Relaxed structures from a DFT study of Ar at the coincidence interface of Mo(110) with bcc Ta(110)

They can include metastable forms and reference structures, such as a clean host or a free molecule. Learned potentials proposed many of the starting structures, and made any amorphous part.

A slab (ArMo54Ta32), relaxed in r2SCAN with the first 17 atoms held:
87
Lattice="8.1857 0 0 -2.7286 7.7175 0 0 0 35.09" pbc="T T F"
Ta 0.708 0.125 13.314
Ta 3.364 1.287 13.292
Ta 6.138 2.074 13.314
Ta 0.764 3.126 13.301
Ta 3.575 4.18 13.314
Ta 6.35 4.964 13.292
Ta 0.819 6.128 13.314
Ta 3.491 6.987 13.344
Mo 4.412 0.63 15.666
Mo 1.676 0.697 15.743
Mo 7.089 0.718 15.71
Mo 3.439 3.192 15.743
Mo 6.141 3.328 15.743
Mo -0.281 5.822 15.743
Mo 2.494 5.797 15.71
Mo 5.173 5.881 15.666
Mo 0.693 3.268 15.888
Ar -0.897 6.911 2.317
Ta 4.871 0.216 6.508
Ta 7.596 1.196 6.509
Ta 2.14 2.148 6.512
Ta 4.862 3.118 6.507
Ta -0.603 4.087 6.508
Ta 2.13 5.038 6.511
Ta 4.852 6.017 6.506
Ta -0.597 6.977 6.506
Ta 0.762 0.217 8.708
Ta 3.49 1.193 8.711
Ta 6.221 2.144 8.707
Ta 0.769 3.118 8.717
Ta 3.501 4.091 8.711
Ta 6.233 5.042 8.707
Ta 0.776 6.019 8.709
Ta 3.498 6.976 8.706
Ta 4.849 0.235 11.01
Ta 7.581 1.182 11.013
Ta 2.122 2.161 11.03
Ta 4.867 3.119 11.015
Ta -0.585 4.076 11.019
Ta 2.135 5.06 11.021
Ta 4.872 6.006 11.006
Ta -0.598 6.973 11.014
Mo 3.429 7.12 17.941
Mo 2.557 1.948 17.95
Mo -0.21 1.975 17.964
Mo 5.262 1.973 17.96
Mo 1.61 4.548 17.96
Mo -1.161 4.577 17.954
Mo 4.326 4.554 17.968
Mo -2.039 7.132 17.963
Mo 0.708 7.108 17.964
Mo 1.608 0.688 20.173
Mo 4.342 0.687 20.177
Mo 7.066 0.691 20.183
Mo 0.7 3.262 20.172
Mo 3.429 3.264 20.173
Mo 6.156 3.26 20.175
Mo -0.208 5.837 20.174
Mo 2.518 5.835 20.183
Mo 5.242 5.838 20.178
Mo -0.212 1.973 22.412
Mo 2.519 1.975 22.409
Mo 5.245 1.976 22.41
Mo -1.12 4.549 22.41
Mo 4.339 4.548 22.41
Mo 1.61 4.55 22.412
Mo -2.029 7.119 22.41
Mo 0.698 7.123 22.41
Mo 3.428 7.121 22.409
Mo 1.61 0.69 24.651
Mo 4.339 0.688 24.652
Mo 7.067 0.691 24.652
Mo 0.699 3.262 24.652
Mo 3.428 3.261 24.651
Mo 6.156 3.263 24.651
Mo -0.211 5.835 24.651
Mo 2.517 5.833 24.652
Mo 5.246 5.835 24.653
Mo -0.21 1.976 26.768
Mo 2.522 1.973 26.772
Mo 5.246 1.976 26.772
Mo 1.608 4.547 26.768
Mo 4.338 4.548 26.773
Mo -1.124 4.55 26.772
Mo -2.029 7.12 26.773
Mo 0.699 7.12 26.772
Mo 3.428 7.12 26.773

A slab (ArMo54Ta32), relaxed in r2SCAN with the first 17 atoms held:
87
Lattice="8.1857 0 0 -2.7286 7.7175 0 0 0 35.09" pbc="T T F"
Ta 0.708 0.125 13.314
Ta 3.364 1.287 13.292
Ta 6.138 2.074 13.314
Ta 0.764 3.126 13.301
Ta 3.575 4.18 13.314
Ta 6.35 4.964 13.292
Ta 0.819 6.128 13.314
Ta 3.491 6.987 13.344
Mo 4.412 0.63 15.666
Mo 1.676 0.697 15.743
Mo 7.089 0.718 15.71
Mo 3.439 3.192 15.743
Mo 6.141 3.328 15.743
Mo -0.281 5.822 15.743
Mo 2.494 5.797 15.71
Mo 5.173 5.881 15.666
Mo 0.693 3.268 15.888
Ta 4.87 0.216 6.508
Ta 7.595 1.196 6.508
Ta 2.14 2.146 6.512
Ta 4.862 3.118 6.508
Ta -0.602 4.088 6.508
Ta 2.13 5.037 6.511
Ta 4.852 6.017 6.506
Ta -0.597 6.977 6.507
Ta 0.761 0.217 8.708
Ta 3.49 1.193 8.711
Ta 6.221 2.144 8.707
Ta 0.769 3.118 8.717
Ta 3.501 4.091 8.711
Ta 6.233 5.042 8.707
Ta 0.776 6.019 8.709
Ta 3.498 6.976 8.706
Ta 4.849 0.234 11.011
Ta 7.581 1.182 11.013
Ta 2.122 2.161 11.03
Ta 4.867 3.119 11.015
Ta -0.585 4.075 11.019
Ta 2.135 5.06 11.021
Ta 4.872 6.006 11.006
Ta -0.598 6.973 11.014
Mo 3.429 7.12 17.941
Mo 2.557 1.947 17.95
Mo -0.21 1.975 17.964
Mo 5.262 1.973 17.96
Mo 1.61 4.547 17.96
Mo -1.162 4.577 17.954
Mo 4.326 4.554 17.968
Mo -2.039 7.132 17.963
Mo 0.708 7.108 17.964
Mo 1.608 0.687 20.173
Mo 4.342 0.686 20.177
Mo 7.066 0.691 20.183
Mo 0.7 3.261 20.172
Mo 3.429 3.264 20.173
Mo 6.156 3.26 20.175
Mo -0.208 5.836 20.174
Mo 2.518 5.834 20.183
Mo 5.241 5.837 20.178
Mo -0.212 1.973 22.412
Mo 2.519 1.974 22.409
Mo 5.244 1.976 22.41
Mo -1.121 4.548 22.41
Mo 1.61 4.55 22.412
Mo 4.338 4.548 22.41
Mo -2.029 7.118 22.41
Mo 0.698 7.122 22.41
Mo 3.427 7.12 22.41
Mo 1.61 0.689 24.651
Mo 4.338 0.688 24.652
Mo 7.067 0.69 24.652
Mo 0.699 3.261 24.652
Mo 3.428 3.26 24.651
Mo 6.155 3.262 24.65
Mo -0.212 5.834 24.651
Mo 2.517 5.832 24.651
Mo 5.245 5.834 24.653
Mo -0.211 1.975 26.769
Mo 2.521 1.972 26.772
Mo 5.246 1.974 26.771
Mo -1.123 4.55 26.771
Mo 1.606 4.546 26.767
Mo 4.337 4.547 26.776
Mo -2.03 7.12 26.774
Mo 0.698 7.119 26.772
Mo 3.427 7.121 26.771
Ar 4.173 4.566 30.665

A slab (Mo55Ta32), relaxed in r2SCAN with the first 17 atoms held:
87
Lattice="8.1857 0 0 -2.7286 7.7175 0 0 0 35.09" pbc="T T F"
Ta 0.708 0.125 13.314
Ta 3.364 1.287 13.292
Ta 6.138 2.074 13.314
Ta 0.764 3.126 13.301
Ta 3.575 4.18 13.314
Ta 6.35 4.964 13.292
Ta 0.819 6.128 13.314
Ta 3.491 6.987 13.344
Mo 4.412 0.63 15.666
Mo 1.676 0.697 15.743
Mo 7.089 0.718 15.71
Mo 3.439 3.192 15.743
Mo 6.141 3.328 15.743
Mo -0.281 5.822 15.743
Mo 2.494 5.797 15.71
Mo 5.173 5.881 15.666
Mo 0.693 3.268 15.888
Ta 4.87 0.216 6.508
Ta 7.596 1.196 6.508
Ta 2.141 2.146 6.512
Ta 4.862 3.118 6.508
Ta -0.602 4.088 6.508
Ta 2.13 5.038 6.511
Ta 4.853 6.018 6.506
Ta -0.597 6.977 6.507
Ta 0.762 0.217 8.708
Ta 3.49 1.194 8.711
Ta 6.222 2.144 8.707
Ta 0.769 3.118 8.717
Ta 3.502 4.091 8.711
Ta 6.233 5.042 8.708
Ta 0.777 6.019 8.709
Ta 3.498 6.976 8.706
Ta 4.85 0.235 11.01
Ta 7.581 1.182 11.013
Ta 2.122 2.161 11.029
Ta 4.867 3.119 11.015
Ta -0.584 4.076 11.019
Ta 2.135 5.06 11.021
Ta 4.873 6.006 11.006
Ta -0.598 6.973 11.014
Mo 3.428 7.119 17.94
Mo 2.556 1.945 17.953
Mo -0.211 1.974 17.962
Mo 5.261 1.972 17.965
Mo 1.61 4.546 17.965
Mo -1.161 4.575 17.952
Mo 4.325 4.554 17.971
Mo -2.039 7.13 17.959
Mo 0.708 7.105 17.962
Mo 1.61 0.689 20.169
Mo 4.341 0.684 20.178
Mo 7.071 0.684 20.188
Mo 0.699 3.26 20.173
Mo 3.428 3.261 20.177
Mo 6.155 3.257 20.176
Mo -0.215 5.838 20.178
Mo 2.518 5.832 20.184
Mo 5.238 5.83 20.176
Mo -0.218 1.971 22.408
Mo 2.514 1.966 22.402
Mo 5.244 1.972 22.411
Mo -1.116 4.542 22.406
Mo 1.608 4.545 22.413
Mo 4.34 4.548 22.403
Mo -2.03 7.115 22.436
Mo 0.701 7.114 22.406
Mo 3.422 7.12 22.406
Mo 1.595 0.664 24.623
Mo 4.329 0.673 24.648
Mo 0.691 3.245 24.649
Mo 3.426 3.256 24.622
Mo 6.161 3.27 24.646
Mo 2.523 5.838 24.648
Mo 5.258 5.851 24.625
Mo 7.042 0.701 24.66
Mo -0.19 5.814 24.658
Mo -2.032 7.113 26.721
Mo -0.246 1.99 26.797
Mo 2.516 1.963 26.801
Mo -1.09 4.522 26.801
Mo 4.336 4.548 26.803
Mo 0.729 7.087 26.8
Mo 3.391 7.142 26.802
Mo 5.225 1.985 26.89
Mo 1.624 4.528 26.887
Mo 3.427 3.253 28.588
